DFT results

Calculations on a complex of an O vacancy and B on the Mg site in MgO (charge +2, spin 1/2, about Cs symmetry, nucleus: O with 6 Mg at 2.08 to 2.13 Å, 2.08 Å from the atom with the most spin, mean of 2 alike) with PBEsol on HSE06 geometries yield an isotropic ¹⁷O hyperfine constant A_iso of -19.7 MHz, an anisotropic ¹⁷O hyperfine coupling constant b (A∥ = a + 2b) of -3.17 MHz, a ¹⁷O quadrupolar coupling constant C_Q of -0.49 MHz and a Voronoi atomic spin population ρ of 0.023 electrons.